Computed values

HSE06 run on SrYGa4 (I-4m2), (100) facet, 6.3 Å film (remark: doubtful: it includes the strain energy of another functional's geometry) finished: γ_surf = 1.05 J/m2
HSE03 run on MnBiO4, (110)-oriented film, about 8 Å thick (on the ordered crystal's own axes) finished: magnetic moment = 0.33 Bohr magnetons per atom